Crystal & System & Method & Remark & NQCC C_Q for ¹⁷O [MHz] \\
\hline
a-InGaZnO4 (low density, 5.53 g/cc) & O atom (bonded to 1 In, 1 Ga and 1 Zn at 1.81 to 2.16 Å), defect-free, melt-quenched sample 7 & HSE06 on r2SCAN geometries & such values missed their lab check; a learned potential made the glass & 5.65 \\